Simulation summary

1. galena (lead sulfide), (001)-oriented surface, 18.0 Å thin film: LDA ionization potential 4.78 eV [expt.: PbS (Fm-3m): ionisation energy = 5 eV (photoemission threshold)]
2. TiO2 (P6222), (10-11) surface, 3.9 Å film: PBE ionization potential 7.30 eV [expt.: TiO2 (anatase, I41/amd): ionisation energy = 7.3 eV (valence band maximum relative to vacuum)]
3. tantalum pentoxide (No. 65), (010)-oriented surface, 6.5 Å thin film: PBEsol ionization potential 5.65 eV
4. ScAlO3 (R3c), (11-20) surface, 10.1 Å film: SCAN ionization potential 6.94 eV
5. PbCdTe2 (No. 160), 2D sheet, number of layers: 1: PBE+D3(BJ) (remark: doubtful) ionization potential 5.36 eV
6. diamond cubic silicon (No. 227), (001)-oriented surface, H-capped slab of thickness 16.3 Å: r2SCAN ionization potential 5.01 eV
7. chalcopyrite cadmium germanium arsenide (No. 122), (110)-oriented surface, 6.3 Å thin film: r2SCAN ionization potential 5.35 eV
8. ordered WS1.5Se0.5 (No. 8), 2D sheet, number of layers: 1: PBE (remark: doubtful) ionization potential 5.73 eV
9. wurtzite zinc selenide, (11-20)-oriented surface, 8.1 Å thin film: r²SCAN+D4 ionization potential 6.13 eV [expt.: ZnSe (F-43m): ionisation energy = 6.7 eV (approximate)]
10. Mo3Te5Se, 2D sheet: PBEsol (remark: doubtful) ionization potential 4.90 eV
11. ScInAlN3 (No. 156), (11-20)-oriented surface, 6.2 Å thin film: PBEsol ionization potential 4.48 eV
12. ordered Ga0.5Al0.5Sb (No. 160), (11-20)-oriented surface, 13.2 Å thin film: r2SCAN ionization potential 4.89 eV
13. 3C-silicon carbide (No. 216), (110)-oriented surface, H-capped slab of thickness 4.6 Å: PBE ionization potential 5.24 eV
14. ordered Si0.5Ge0.5 (No. 187), (0001)-oriented surface, H-capped slab of thickness 19.4 Å: HSE06@PBE ionization potential 4.55 eV
15. BaSnO2 (P21/c), (010) surface, 10.9 Å film: PBE ionization potential 3.12 eV
16. In3P2Sb (Imm2), (010) surface, 6.4 Å film: r2SCAN ionization potential 4.73 eV